GaS in Fm-3m by DFT-LDA -> density of states within about 0.2 eV of the Fermi level 0.413 states/eV per atom, mean Fermi velocity 8.948 10⁵ m/s
rhombohedral Hg5Se2Te3 in R-3m, No. 166, on the lattice of Cd5Se2Te3 by DFT-LDA -> mean distance to the nearest neighbour 2.875 Å, mean distance from the Hg site to its 6 nearest neighbours 2.902 Å
monoclinic GeSi5N8 in Pm, No. 6, +4.5% shear strain between [010] and [001] by GFN1-xTB (tight binding) -> hole mass (harmonic mean over directions) 1.844 m_e, energy relative to the unstrained cell 4.649 meV/atom, shear stress 2.864 GPa
Cd3S2Se in R3 by PBE+D3 -> mean electron mass 0.10 electron masses
BaIn2HfO6 in P4/mmm by DFT (PBE) -> hole mass (harmonic mean over directions) 0.694 m_e
Sn5GeSi10 in P2, +1% biaxial strain in the (100) plane by DFT (r2SCAN) -> lattice constant a 5.734 Å, lattice constant b 11.73 Å, lattice constant c 5.872 Å, density 3.980 g/cm³, mean distance to the nearest neighbour 2.470 Å, shortest distance from Sn to its first shell of neighbours 2.575 Å
MgCdZn2O4 in P1 by DFT (PBEsol) -> density 5.108 g/cm³, mean distance to the nearest neighbour 1.980 Å, lattice constant a 6.583 Å, lattice constant b 6.605 Å, lattice constant c 6.605 Å
tetragonal MnFePtNi9 in P4mm, No. 99 by DFT (PBE) (remark: doubtful: it includes the strain energy of another functional's geometry) -> energy of formation -0.1 eV per atom
hexagonal Hf9Mo3CrGa in P6_3/mmc, No. 194 by DFT (PBE) -> volume 20 Å³ per atom
cubic KMnH3 in Pm-3m, No. 221 by DFT-LDA -> net moment 0.8 μB per atom
tetragonal MnFeNi6 in P4/mmm, No. 123 by WC -> density of states within about 0.2 eV of the Fermi level 0.732 states/eV per atom, spin polarisation near the Fermi level -38.64 %, largest spin moment on one atom 3.266 μB
orthorhombic Ca2In2O5 in Ima2, No. 46, +0.5% biaxial strain in the (001) plane by MACE-MPA-0 (machine-learned potential) -> volume 15 Å³ per atom
Au2In3Sn in R-3m, R-3m order with 25% unlike pairs by revPBE (remark: doubtful: it includes the strain energy of another functional's geometry) -> energy relative to the R3m order 2.729 meV/atom
orthorhombic BaSrTa2O6 in Amm2, No. 38 by MACE-MPA-0 (machine-learned potential) -> volume 14 Å³ per atom
trigonal CuCl2 in P-3m1, No. 164 by PBE+D3 -> net moment 0.3 μB per atom
SnS2, 2D sheet, +0.75% biaxial strain in its plane by DFT-LDA -> lowest optical phonon at the zone centre (negative if imaginary) 196.7 cm⁻¹